α-quartz SiO2, pair made of Sn replacing Si and S replacing O, spin-polarized, total moment 1 μB at charge state +1 and 0 μB at charge state 0 / HISS (remark: such values missed their lab check) / vertical transition energy for radiative electron capture, initial charge state +1: 5.70 eV / vertical optical transition energy for electron ionization at q = 0: 8.13 eV / vertical luminescence energy for valence-band hole capture, initial defect charge 0: 0.85 eV / vertical photoionisation energy for hole release from charge state +1: 3.27 eV
monoclinic HfO2, pair made of the O vacancy and Al replacing Hf, O site with 4 Hf ligands, mean bond length 2.20 Å, net spin moment 1 μB when the charge is 0 and 0 μB when it is -1, metastable geometry at charge 0 / HSE06 (remark: the host also self-traps holes; such energies were too low in their lab check) / vertical luminescence energy for valence-band hole capture, initial defect charge -1: 3.13 eV / vertical photoionisation energy for hole release from charge state 0: 5.14 eV
monoclinic ZrO2 in P21/c, Ba replacing Zr, spin-polarized, total moment 1 μB at charge state -1 and 0 μB at charge state -2 / r2SCAN (remark: one charge is never the lowest (negative U); such energies were too low in their lab check) / vertical transition energy for radiative electron capture, initial charge state -1: 1.93 eV / vertical optical transition energy for electron ionization at q = -2: 4.11 eV
4H-SiC, pair made of H at an interstitial site and the C vacancy, quasi-cubic (k) C site, total magnetic moment 1 μB for q = +2 and 0 μB for q = +1, metastable configuration for q = +2 / r2SCAN (remark: one charge is never the lowest (negative U); such energies were too low in their lab check) / vertical transition energy for radiative electron capture, initial charge state +2: 1.48 eV / vertical photoionisation energy for hole release from charge state +2: 1.13 eV
beta-Ga2O3, Au replacing Ga, gallium site having 6 oxygen neighbours, mean distance 2.00 Å, excess of spin-up over spin-down worth 1 μB at charge +1 and 0 μB at charge 0 / HSE06 (remark: such energies were too low in their lab check) / vertical transition energy for radiative electron capture, initial charge state +1: 1.00 eV / vertical optical transition energy for electron ionization at q = 0: 3.32 eV
diamond (C), substitutional Mn, spin-polarized, total moment 2 μB at charge state +1 and 1 μB at charge state 0 / DD-r²SCAN (remark: such values missed their lab check) / vertical transition energy for radiative electron capture, initial charge state +1: 3.90 eV / vertical optical transition energy for electron ionization at q = 0: 4.02 eV / vertical luminescence energy for valence-band hole capture, initial defect charge 0: 1.57 eV / vertical photoionisation energy for hole release from charge state +1: 1.69 eV
wurtzite GaN in P63mc, Ca on Ga's site next to Cd on Ga's site, net spin 1 μB at charge +1 and 0 μB at charge 0 / HSE06 (remark: the spin is unsure; may be a broken-symmetry spin state; such energies were too low in their lab check) / vertical transition energy for radiative electron capture, initial charge state +1: 2.83 eV / vertical photoionisation energy for hole release from charge state +1: 0.38 eV
wurtzite AlN, Au replacing Al, spin-polarized, total moment 3 μB at charge state +1 and 2 μB at charge state 0 / r2SCAN (remark: such energies were too low in their lab check) / vertical transition energy for radiative electron capture, initial charge state +1: 3.64 eV / vertical optical transition energy for electron ionization at q = 0: 4.63 eV / vertical luminescence energy for valence-band hole capture, initial defect charge 0: 0.27 eV / vertical photoionisation energy for hole release from charge state +1: 1.27 eV